{"compound": "SrCa3S4", "space_group": "P4/mmm", "method": "PBEsol", "mh* (harmonic average over directions) [mₑ]": 0.475, "GH [GPa]": 39.36, "E_Hill [GPa]": 96.59, "stiffness matrix element C11 [GPa]": 108.3, "stiffness matrix element C12 [GPa]": 46.68}
{"compound": "LiSr2AgO4", "space_group": "P4/mmm", "method": "HSEsol", "remark": "doubtful", "mh* (harmonic average over directions) [mₑ]": 0.961}
{"compound": "SrPbO2", "space_group": "Pmc21", "method": "AK13", "remark": "doubtful", "mh* (harmonic average over directions) [mₑ]": 0.489}
{"compound": "Cs2Li2SeTe", "space_group": "P4mm", "method": "vdW-DF", "mh* (harmonic average over directions) [mₑ]": 0.918}
{"compound": "LiLu2AuO2Te2", "space_group": "P-4m2", "method": "LDA", "mh* (harmonic average over directions) [mₑ]": 0.396}
{"compound": "MgHgIn2F10", "space_group": "P-1", "method": "PBEsol", "remark": "doubtful", "mh* (harmonic average over directions) [mₑ]": 5.305}
{"compound": "LiAg2La3O6", "space_group": "C2/m", "method": "PBEsol", "remark": "doubtful", "mh* (harmonic average over directions) [mₑ]": 1.772}
{"compound": "In2Ga2STe3", "space_group": "Pm", "method": "MGGAC", "mh* (harmonic average over directions) [mₑ]": 0.441}
{"compound": "KBO2", "space_group": "I-42d", "method": "PBEsol", "mh* (harmonic average over directions) [mₑ]": 1.514, "GH [GPa]": 61.52, "E_Hill [GPa]": 162.8, "stiffness matrix element C11 [GPa]": 309.3, "stiffness matrix element C12 [GPa]": 67.98}
{"compound": "RbYSSe", "space_group": "R3m", "method": "LDA", "mh* (harmonic average over directions) [mₑ]": 0.460}
{"compound": "YGaN2", "space_group": "P-4m2", "method": "MVS", "mh* (harmonic average over directions) [mₑ]": 1.430}
{"compound": "Zn5CdTe5Se", "space_group": "Cm", "method": "r²SCAN", "mh* (harmonic average over directions) [mₑ]": 0.287, "ω_max(Γ) of the simulation cell [cm^-1]": 192.9, "E_mix (ref. Cd6Te5Se and Zn6Te5Se, both Cm) [meV atom⁻¹]": 12.12}
{"compound": "KNaAu2Te2", "space_group": "Amm2", "method": "vdW-DF", "mh* (harmonic average over directions) [mₑ]": 0.735}
{"compound": "RbCdYF6", "space_group": "P312", "method": "PBEsol", "remark": "doubtful", "mh* (harmonic average over directions) [mₑ]": 8.206}
{"compound": "Al5P3As2", "space_group": "Cm", "method": "LDA", "mh* (harmonic average over directions) [mₑ]": 0.337}
{"compound": "K2AlInO4", "space_group": "P2/m", "method": "TASK", "remark": "doubtful", "mh* (harmonic average over directions) [mₑ]": 1.534}